DFT results

silicon (110) passivated with hydrogen except at the sites involved, reaction SiH2Br2(g) → SiH2Br* + Br* (dissociative adsorption) at two bonded surface atoms (bare Si and bare Si), periodic cell with a 1.25 nm² cross section
functional: r2SCAN+rVV10
Si-Si distance at the transition state (a bond that the reaction forms): 3.06 Å
TS bond length of the new Br-Si bond: 2.55 Å
saddle-point distance R(Si···Br) of the bond broken in the reaction: 2.33 Å

gas-phase reaction InMe2(tBu) → InHMe2 + Me2C=CH2
functional: ωB97M-V//PBE0-D3(BJ) in PySCF
remark: not checked against measurements
reaction enthalpy ΔH_r at T = 298 K: 68.0 kJ/mol